First-principles data

Within DFT-r2SCAN, monoclinic Cu2MgSiO4 (No. 12) is found to have a density of 4.993 g/cm³, an average distance from each atom to its closest neighbor of 1.831 Å, a lattice parameter a of 11.32 Å, a cell parameter along the b axis of 2.830 Å, a lattice constant c of 5.099 Å and a lattice parameter β (conventional cell) of 97.73 deg.
Experiment gives Li3As (P63/mmc) a density of 2.42 g/cm³ (Na3As type) and a = 4.4, c = 7.83 Å (DO18). hexagonal lithium arsenide (No. 194) was studied in DFT-PBEsol, where its density equals 2.533 g/cm³, its average distance from each atom to its closest neighbor equals 2.527 Å, its lattice parameter a equals 4.330 Å, its lattice constant c equals 7.730 Å and its mean nearest-neighbour (NN) distance of arsenic for a coordination number of 11 equals 2.684 Å.
rhombohedral ThOHBr (No. 166) was studied in r²SCAN+D3(BJ), where its density equals 7.604 g/cm³, its average distance from each atom to its closest neighbor equals 2.478 Å, its lattice parameter a equals 3.940 Å, its lattice constant c equals 32.06 Å and its average Br-site bond length (7 nearest neighbors) equals 3.077 Å.
Within DFT-r2SCAN, cubic MnAu2Ga (No. 225) is found to have a density of 13.09 g/cm³, an average distance from each atom to its closest neighbor of 2.775 Å, a lattice parameter a of 6.408 Å and an average Au-site bond length (8 nearest neighbors) of 2.775 Å.
Zr6ScGa2O3 (C2/m) was studied in DFT-r2SCAN, where its density equals 6.459 g/cm³, its average distance from each atom to its closest neighbor equals 2.412 Å, its lattice parameter a equals 5.500 Å, its cell parameter along the b axis equals 9.853 Å, its lattice constant c equals 7.756 Å and its lattice parameter β (conventional cell) equals 107.5 deg.
Within DFT-r2SCAN, orthorhombic K2Na4BiAs (No. 25) is found to have a density of 2.865 g/cm³, an average distance from each atom to its closest neighbor of 3.164 Å, a lattice parameter a of 5.244 Å, a cell parameter along the b axis of 6.826 Å, a lattice constant c of 7.352 Å and an average Na-site bond length (6 nearest neighbors) of 3.137 Å.
trigonal In4N2PAs (No. 156) was studied in DFT-r2SCAN, where its density equals 5.909 g/cm³, its average distance from each atom to its closest neighbor equals 2.313 Å, its lattice parameter a equals 3.874 Å, its lattice constant c equals 12.82 Å and its average distance from the In site to the atoms in its nearest-neighbour shell equals 2.355 Å.
Within DFT-r2SCAN, Be3CdSe4 (P-43m) is found to have a density of 4.738 g/cm³, an average distance from each atom to its closest neighbor of 2.321 Å, a lattice parameter a of 5.424 Å, a mean nearest-neighbour (NN) distance of beryllium for a coordination number of 4 of 2.288 Å and a mean nearest-neighbour (NN) distance of cadmium for a coordination number of 4 of 2.556 Å.